Crystal; Symmetry; Theory; Volume [Å³ per atom]
La2Sr2O5; C2/m; r2SCAN meta-GGA; 17.3
Ca7Ru2O12; R32; r2SCAN meta-GGA; 13.0
SnZnV6; Pmm2; r2SCAN meta-GGA; 14.8
Ga2Ag3P3; Pm; r2SCAN+rVV10; 19.1